Au<sub>2</sub>Ni<sub>4</sub>Ge<sub>7</sub> (space group C2/m) was studied in r2SCAN, where its real relative permittivity (n² − k²) at 633 nm equals -2.8 and its ε<sub>2</sub> at 633 nm equals 28.
Within r2SCAN, FrSbAs<sub>2</sub>O<sub>8</sub> (space group P-3) is found to have an electron density-of-states effective mass of 0.64 m_0, a N<sub>C</sub> (300 K) of 1.3e+19 cm^-3, an energy separation to the next conduction band of 2.15 eV, an effective mass (holes) of 4.8 m_0, a density-of-states mass m<sub>d</sub>* for holes of 17 m_0 and a hole effective density of states (Nv) at room temperature of 1.8e+21 cm^-3.
BiH<sub>3</sub>S<sub>3</sub>O<sub>12</sub> (space group P6<sub>3</sub>) was studied in r2SCAN, where its bismuth electric field gradient (V<sub>zz</sub>) equals -15.7 ×10²¹ V/m², its EFG asymmetry parameter η at the Bi site equals 0.00, its unsigned quadrupole coupling constant (QCC) of Bi equals 161 MHz, its highest Bi NQR frequency equals 26.8 MHz, its hydrogen electric field gradient (V<sub>zz</sub>) equals 3.07 ×10²¹ V/m² and its EFG asymmetry parameter η at the H site equals 0.15.
SrBi<sub>6</sub>O<sub>20</sub>P<sub>4</sub> (space group P-1) was studied in r2SCAN, where its strontium electric field gradient (V<sub>zz</sub>) equals 4.40 ×10²¹ V/m², its EFG asymmetry parameter η at the Sr site equals 0.77, its unsigned quadrupole coupling constant (QCC) of Sr equals 32.4 MHz and its highest Sr NQR frequency equals 5.13 MHz.
Within r2SCAN, ZrInF<sub>5</sub> (space group P2<sub>1</sub>/c) is found to have a theoretical VBM–CBM gap of 3.61 eV.
Within r2SCAN, V3W3B4 (space group Amm2) is found to have a mean net atomic charge of V from Bader analysis of 0.97 e, a mean net atomic charge of W from Bader analysis of 0.56 e and a mean net atomic charge of B from Bader analysis of -1.14 e.
Within r2SCAN, CoPt (space group C2/m) is found to have an unscreened Drude ħω_p of 6.07 eV, a smallest eigenvalue of the unscreened plasma frequency tensor of 5.57 eV, a −Re(ε)/Im(ε) at a wavelength of 633 nm of 0.45, a solar absorptance at zero transmittance of 31 %, a VLT (10 nm film) of 17 % and an energy width ΔE of the hyperbolic window of 0.00 eV.
Within r2SCAN, BiEu<sub>3</sub>Pb<sub>4</sub>O<sub>14</sub> (space group R-3m) is found to have a m<sub>e</sub>* of 5.40 m_0.
Within r2SCAN, Ag<sub>4</sub>PdCa (space group F-43m) is found to have a wavelength of the reflectance dip of 450 nm and a R<sub>min</sub> at the reflectivity dip of 47 %.
Within r2SCAN+rVV10, Na3DyTm2Te6 (space group C2/m) is found to have a m<sub>e</sub>* of 0.45 m_0.
Ba3AgGa4 (space group Pmmn) was studied in r2SCAN, where its silver electric field gradient (V<sub>zz</sub>) equals -13.7 ×10²¹ V/m² and its EFG asymmetry parameter η at the Ag site equals 0.51.
C15H15N5O3Zn (space group P-1) was studied in r2SCAN+rVV10, where its E<sub>f</sub> equals -0.22 eV atom⁻¹.
Ga<sub>2</sub>PtPd (space group P2<sub>1</sub>) was studied in r2SCAN, where its mean net atomic charge of Pd from Bader analysis equals -0.47 e, its mean net atomic charge of Pt from Bader analysis equals -0.91 e and its mean net atomic charge of Ga from Bader analysis equals 0.69 e.
HfP<sub>2</sub>S<sub>6</sub> (space group R3) was studied in r2SCAN+rVV10, where its mean net atomic charge of Hf from Bader analysis equals 2.23 e, its mean net atomic charge of P from Bader analysis equals 1.31 e and its mean net atomic charge of S from Bader analysis equals -0.81 e.
Pt<sub>3</sub>Pd<sub>2</sub>Rh<sub>2</sub> (space group C2/m) was studied in r2SCAN (remark: metallic, and in good metals electrons carry most of the heat), where its Pugh's ratio B/G equals 2.54, its longitudinal sound velocity v<sub>L</sub> equals 4.60 km/s, its transverse sound velocity equals 2.34 km/s, its Debye-averaged speed of sound equals 2.62 km/s, its θ<sub>Debye</sub> equals 317 K and its theoretical minimum κ<sub>L</sub> equals 0.86 W/m-K.
Within r2SCAN, ordered Hf<sub>0.2</sub>Zr<sub>0.8</sub>N (space group I4/m) is found to have a 450 nm reflectance of 82 %, a 550 nm reflectance of 93 %, a 633 nm reflectance of 95 % and a 650 nm reflectance of 95 %.
NiTl<sub>3</sub>Na<sub>3</sub>Br<sub>8</sub> (space group R-3m) was studied in r2SCAN+U+rVV10, where its E_above_hull equals 53 meV per atom, its crystal density equals 4.92 g/cm3 and its formation enthalpy with spin-orbit coupling equals -1.146 eV atom⁻¹.
Within r2SCAN, PdNiLa<sub>2</sub>Si<sub>4</sub> (space group Amm2) is found to have a shortest Ni–Si bond length of 2.34 Å, a shortest Pd–Si bond length of 2.43 Å, a d<sub>NN</sub>(Si–Si) of 2.46 Å and a shortest La–Si bond length of 3.12 Å.
Within r2SCAN, Al<sub>3</sub>PdSc<sub>2</sub> (space group R-3m) is found to have an unsigned quadrupole coupling constant (QCC) of Pd of 41.0 MHz, a highest Pd NQR frequency of 12.3 MHz, an aluminum electric field gradient (V<sub>zz</sub>) of -0.95 ×10²¹ V/m², an EFG asymmetry parameter η at the Al site of 0.77, an unsigned quadrupole coupling constant (QCC) of Al of 3.36 MHz and a highest Al NQR frequency of 0.924 MHz.
Ca<sub>3</sub>SbP (space group R3c) was studied in HSE06, where its theoretical VBM–CBM gap equals 2.00 eV.
W<sub>2</sub>FeLi<sub>2</sub>O<sub>8</sub> (space group P-1) was studied in r2SCAN+U, where its lithium electric field gradient (V<sub>zz</sub>) equals 0.047 ×10²¹ V/m², its EFG asymmetry parameter η at the Li site equals 0.70, its unsigned quadrupole coupling constant (QCC) of Li equals 0.046 MHz, its highest Li NQR frequency equals 0.025 MHz, its iron electric field gradient (V<sub>zz</sub>) equals 16.1 ×10²¹ V/m² and its EFG asymmetry parameter η at the Fe site equals 0.21.
Within r2SCAN+rVV10, the 121Sb Mössbauer spectrum of Ni2SbSe2 (space group P63/mmc) is found to have a Sb isomer shift relative to InSb of -0.04 mm/s, a nuclear quadrupole coupling constant of antimony of -7.36 mm/s, an antimony electric field gradient (V<sub>zz</sub>) of 16.8 ×10²¹ V/m² and an EFG asymmetry parameter η at the Sb site of 0.00.
M′-TaNdO<sub>4</sub> was studied in r2SCAN, where its effective mass of holes at an angle of 3° to [10−1] equals 1.2 m_0, its hole effective mass along b equals 3.0 m_0 and its [101] hole mass equals 3.7 m_0.
Sc3SiSe2 (space group Immm) was studied in r2SCAN, where its scandium 3d density of states at the Fermi energy per eV per scandium atom equals 0.53, its silicon 3p density of states at the Fermi energy per eV per silicon atom equals 0.093 and its selenium 4p density of states at the Fermi energy per eV per selenium atom equals 0.051.